Calculated properties

According to MACE-MPA-0+D3(BJ) (machine-learned potential), a neutral Sc vacancy in ScCl3 in R-3 (under +1.5% of biaxial strain in the (0001) plane, 32-atom cell, Cl-rich) has a formation enthalpy of 0.60 eV.

According to r2SCAN, a neutral missing Al atom (v_{Al}) (next to 2 As and 2 P) in Al2GaPAs2 in No. 8 (36-site supercell, all Δμ = 0 relative to the elemental phases) has a formation enthalpy of 4.90 eV.

At the r2SCAN+D3(BJ) level, a neutral missing Se atom (v_{Se}) (site 3 of 4) in Mo3WSe8 in No. 187 (36-site supercell, all Δμ = 0 relative to the elemental phases) shows a formation enthalpy of 3.19 eV.

According to PBEsol, a neutral Sb-on-P antisite in Al4PAs2Sb in Pmm2 (32-atom cell, from the pure elements) has a formation enthalpy of 1.14 eV.

According to PBEsol, a neutral Cu interstitial in BSb in F-43m (32-atom cell, B-rich) has a formation enthalpy of 2.54 eV.

At the PET-OMat-S+D3(BJ) (machine-learned potential) level, a neutral missing N atom (v_{N}) (next to 2 Al and 4 Sc) in AlScN2 in No. 123 (32-site supercell, all Δμ = 0 relative to the elemental phases) shows a formation enthalpy of 3.87 eV.

At the PBEsol level, a neutral Ir self-interstitial (Ir_{i}) in fcc iridium (27-site supercell, all Δμ = 0 relative to the elemental phases) (remark: doubtful) shows a formation enthalpy of 11.80 eV.

At the PBE+D3(BJ) level, a neutral missing S atom (v_{S}) (site 3 of 3) in titanium trisulphide (TiS3) in No. 11 (32-atom supercell at -1% equibiaxial strain parallel to (001), Ti-rich growth conditions) shows a formation enthalpy of -0.91 eV.

According to PBEsol, a neutral missing Ge atom (v_{Ge}) (next to 2 Ge and 2 Si) in Si3Ge2Sn in No. 44 (30-site supercell, all Δμ = 0 relative to the elemental phases) has a formation enthalpy of 1.25 eV.

According to PBE+D3, neutral C in an interstitial position (C_{i}) in NaCl-type lanthanum monoselenide (32-atom host supercell, Se-rich regime) (remark: doubtful: it includes the strain energy of another functional's geometry) has a formation enthalpy of 1.75 eV.

At the r2SCAN level, a neutral missing Hf atom (v_{Hf}) in Ta2HfC3 in No. 71 (30-site supercell, all Δμ = 0 relative to the elemental phases) shows a formation enthalpy of 5.34 eV.

According to PBEsol, a neutral missing As atom (v_{As}) (next to 2 Ti and 4 W) in WTiAs2 in No. 44 (+1% equibiaxial strain parallel to (010) ({100} of the underlying tetragonal lattice), 36-atom simulation cell, pure elements as reservoirs) has a formation enthalpy of 4.13 eV.

According to r2SCAN+SOC, a neutral Re interstitial in MoReS2Te2 in Imm2 (24-atom cell, from the pure elements) (remark: doubtful: it includes the strain energy of another functional's geometry) has a formation enthalpy of 3.61 eV.

At the PET-MAD-S 1.6 (machine-learned potential) level, a neutral Mg-on-Sn antisite (Mg_{Sn}) in SnCu4Mg in No. 216 (24-site supercell, all Δμ = 0 relative to the elemental phases) shows a formation enthalpy of -0.17 eV.

According to PET-OMat-S (machine-learned potential), a neutral Ge-on-Si antisite (Ge_{Si}) (next to 2 Ge and 2 Si) in Ge2Si in No. 12 (36-atom host supercell, Si-rich regime) has a formation enthalpy of -0.04 eV.

According to PBE, a neutral missing Se atom (v_{Se}) (next to 3 W) in MoWSe4 in No. 187 (24-site supercell, all Δμ = 0 relative to the elemental phases) (remark: doubtful: it includes the strain energy of another functional's geometry) has a formation enthalpy of 2.67 eV.

At the PBEsol level, neutral Li in an interstitial position (Li_{i}) in anti-Ruddlesden-Popper Ca4Sb2O in No. 139 (35-site supercell, all Δμ = 0 relative to the elemental phases) shows a formation enthalpy of 0.54 eV.

According to PBE, a neutral Sc self-interstitial (Sc_{i}) in spinel ZnSc2S4 (28-site supercell, all Δμ = 0 relative to the elemental phases) has a formation enthalpy of -1.02 eV.

At the r2SCAN+rVV10 level, a neutral missing Nb atom (v_{Nb}) in MoNbSSe3 in No. 156 (24-site supercell, all Δμ = 0 relative to the elemental phases) (remark: doubtful: it includes the strain energy of another functional's geometry) shows a formation enthalpy of 4.18 eV.

At the PBE level, a neutral missing Si atom (v_{Si}) (site 4 of 5) in GeSi5N8 in No. 6 (28-site supercell, all Δμ = 0 relative to the elemental phases) shows a formation enthalpy of 11.09 eV.

According to PBE, a neutral Ni interstitial in Co3NiSi8 in I4/mmm (24-atom cell, from the pure elements) (remark: doubtful: it includes the strain energy of another functional's geometry) has a formation enthalpy of 0.39 eV.

At the PET-OMAD-S (machine-learned potential) level, a neutral missing Se atom (v_{Se}) (next to 3 Mo) in MoNbSe4 in No. 187 (24-site supercell, all Δμ = 0 relative to the elemental phases) (remark: doubtful: it includes the strain energy of another functional's geometry) shows a formation enthalpy of 3.30 eV.

According to PBE, a neutral missing Cl atom (v_{Cl}) (next to 1 Ge and 1 Hg) in HgCs2GeCl6 in No. 38 (30-site supercell, all Δμ = 0 relative to the elemental phases) (remark: doubtful: it includes the strain energy of another functional's geometry) has a formation enthalpy of 1.47 eV.

According to PET-OMat-S (machine-learned potential), a neutral Ge-on-Ni antisite in RuNiGe4 in R-3m (24-atom cell, from the pure elements) has a formation enthalpy of 1.47 eV.

At the PET-OMat-S (machine-learned potential) level, a neutral Ti-on-Pb antisite (Ti_{Pb}) (site 2 of 5) in Ti4HfPb5O15 in No. 8 (25-site supercell, all Δμ = 0 relative to the elemental phases) (remark: doubtful: it relaxed to a cell whose proportions differ from the given one's by over 8%) shows a formation enthalpy of -1.42 eV.

At the PBEsol level, a neutral missing Zn atom (v_{Zn}) (6-fold site) in dizinc titanate (Zn2TiO4) in No. 95 (28-site supercell, all Δμ = 0 relative to the elemental phases) shows a formation enthalpy of 5.16 eV.

At the PBEsol level, a neutral Al-on-Se antisite (Al_{Se}) in a sheet of Al2SeS (36-site supercell, all Δμ = 0 relative to the elemental phases) shows a formation enthalpy of 3.92 eV.

At the PBE level, a neutral Ge vacancy (site 7 of 7) in Ge7C in P3m1 (32-atom cell, C-rich) (remark: doubtful: it includes the strain energy of another functional's geometry) shows a formation enthalpy of 1.57 eV.

According to PET-MAD-S 1.6 (machine-learned potential), a neutral missing Sn atom (v_{Sn}) (site 2 of 2) in Sn2Ag3Au3 in No. 187 (24-site supercell, all Δμ = 0 relative to the elemental phases) has a formation enthalpy of 0.70 eV.

At the PET-OMat-S (machine-learned potential) level, a neutral Co-on-Ni antisite (site 1 of 2) in CoNiSi4 in Imma (24-atom cell, from the pure elements) shows a formation enthalpy of -0.20 eV.

At the r2SCAN level, a neutral Ge vacancy (next to 2 Ge and 2 Si) in Ge5Si in Cm (30-atom cell, Si-rich) (remark: doubtful: it includes the strain energy of another functional's geometry) shows a formation enthalpy of 3.81 eV.

At the PBEsol level, a neutral Zn vacancy (site 1 of 2) in Hg2ZnTe3 in P1 (24-atom cell, from the pure elements) shows a formation enthalpy of 1.74 eV.